Crystal & Space group & System & Theory & Surface energy σ [J/m^2] \\
\hline
PbSn$_{3}$O$_{8}$ & Immm & (100)-oriented surface & r2SCAN+rVV10 & 1.31 \\
Ca$_{4}$Tm$_{2}$Pb$_{2}$CO & P4/mmm & (201)-oriented surface & r²SCAN & 1.17 \\